Calculated properties

* TiNbMo4Ru2 (#166), (11-20) face, film thickness 8.8 Å: DFT-PBEsol DOS near E_F (about ±0.2 eV) 0.960 states/eV per atom
* LaN2 (#139), V_La^0 defect, 24-atom simulation cell: DFT-PBEsol DOS near E_F (about ±0.4 eV) 0.595 states/eV per atom
* IrSn2 (#225), Cr_Sn defect, 1 out of 16: AM05 DOS near E_F (about ±0.4 eV) 0.466 states/eV per atom, spin polarization ratio near the Fermi energy 5.75 %, total magnetic moment per cell 2.453 Bohr magnetons, highest spin magnetic moment among all atomic sites 2.949 Bohr magnetons
* La13Zn2 (#2), Cd_Zn defect, 1 out of 4: SevenNet-0 (machine-learned potential) (remark: doubtful: it relaxed to a cell whose proportions differ from the given one's by over 8%) substitution energy E_sub -0.07 eV
* Ca2Rh3AlSi4 (#115), V_Si^0 defect (site 1 of 3), 30-atom simulation cell: PBEsol+DMFT maximum PM-phase persistent d-shell moment 0.065 Bohr magnetons, maximum instantaneous local moment of a d shell 1.163 Bohr magnetons
* LiOsF6 (#148): DFT-r2SCAN net spin moment 0.38 μ_B/atom
* Ga2S2Te (#109), Ta_Ga defect, 1 out of 16: DFT-PBEsol substitution energy E_sub 2.08 eV
* HgZn3Te4 (#25): DFT-HSE06 volume per atom 30.4 Å³ per atom
* CsRbPdSe2 (C2/m): HSEsol bulk elastic modulus 31 GPa
* Y2SSe2 (#12): DFT-HSE06 lattice parameter a 6.942 Å, unit cell dimension b 12.17 Å, c-axis length 6.855 Å, density 4.415 g/cc, average nearest-neighbour interatomic distance 2.772 Å, interaxial angle β in the conventional cell 107.2 degrees
* In6AlP2As5 (#8), Al_P^0 defect (next to 4 In), 42-atom supercell, elemental reference states: MACE-MPA-0 (machine-learned potential) energy of formation 1.50 eV
* TiAl (I41/amd), (001) surface, 8.7 Å film: MS-B86bl electron work function 3.96 eV
* Fe2PdNi9 (#123), Pt_Ni defect (site 3 of 4), 1 out of 36: DFT-PBEsol DOS near E_F (about ±0.4 eV) 1.035 states/eV per atom, spin polarization ratio near the Fermi energy -52.96 %, total magnetic moment per cell 46.11 Bohr magnetons, highest spin magnetic moment among all atomic sites 2.861 Bohr magnetons
* LaCuCoP2 (#119): MACE-MPA-0 (machine-learned potential) (remark: doubtful: it relaxed to a cell whose proportions differ from the given one's by over 8%; without LO-TO splitting) top zone-centre optical mode 283 cm^-1
* hcp barium, (0001) face, film thickness 14.2 Å: r²SCAN+D3(BJ) DOS near E_F (about ±0.2 eV) 1.770 states/eV per atom
* Ag12In3Au (#229): SCAN+rVV10 (remark: doubtful: it includes the strain energy of another functional's geometry) enthalpy of mixing ΔH_mix from the Pm-3m end members Ag3In and Ag3Au -1.288 meV per atom
* K2NaScF6, slab cut parallel to the (100) plane, about 12 Å thick, with chlorine in place of the outermost fluorine: DFT-HSE06 calculated direct band gap 5.802 eV
* Ti2Co2Pd (#127), (100) face, film thickness 10.1 Å: DFT-HSE06 electron work function 3.86 eV
* As2SSe2 (#166), atomically thin sheet, 3-layer slab: HSEsol VBM depth below vacuum 5.51 eV
* CaPS3, neutral P vacancy in a sheet, 40-atom cell: HISS (remark: doubtful) calculated widest band gap in the vicinity of the Fermi level 1.730 eV
* barium titanate (#12), (001) face, film thickness 12.1 Å: DFT-HSE06 VBM depth below vacuum 6.98 eV
* Zr2TiVS8 (P-3m1), Cl substituting for S (site 1 of 4), 1 in 24: HSE06+D3(BJ) calculated energy of the lowest unoccupied state relative to the highest occupied state 0.000 eV, total magnetic moment per cell 4 Bohr magnetons
* MgYPt2, slab cut parallel to the (110) plane, about 7 Å thick, with indium in place of the outermost magnesium: HSE03+SOC calculated E_g 0.00 eV
* LaY4In5 (#123): DFT-r2SCAN DOS near E_F (about ±0.4 eV) 0.547 states/eV per atom
* Ga3AlP3Sb (#25), V_Ga^0 defect (site 1 of 3), 32-atom simulation cell: r²SCAN+D4 (remark: doubtful) calculated widest band gap in the vicinity of the Fermi level 0.370 eV
* alpha-iron: DFT-r2SCAN DOS near E_F (about ±0.4 eV) 0.773 states/eV per atom, spin polarization ratio near the Fermi energy -33.70 %, highest spin magnetic moment among all atomic sites 2.679 Bohr magnetons; vs observed: ordered moment 2.175 μB (α, for Fe, 300 K, spin moment)
* SrTcO3 (#74), V_Sr^0 defect, 30-atom simulation cell: vdW-DF-cx DOS near E_F (about ±0.4 eV) 0.615 states/eV per atom
* CaPdGe (#14), (010) face, film thickness 11.4 Å: SOGGA electron work function 3.48 eV
* LaPt3Al2 (#63), (110) face, film thickness 19.0 Å: DFT-HSE06 (remark: doubtful: it includes the strain energy of another functional's geometry) surface formation energy 1.50 J/m^2
* Sc4IrNi2 (R-3m), (0001) surface, 14.4 Å film: DFT (LDA) DOS near E_F (about ±0.2 eV) 0.588 states/eV per atom
* GaAl3Sb4 (Cc): DD-RSH-CAM calculated widest band gap in the vicinity of the Fermi level 1.569 eV, calculated energy of the lowest unoccupied state relative to the highest occupied state 1.569 eV
* Mn4Co3Ni (P4/mmm): DFT-PBEsol bulk elastic modulus 204 GPa